compound; symmetry; theory; net magnetization [Bohr magnetons per atom]
SrCu4O3; Pmma, orthorhombic; DFT-r2SCAN; 0.00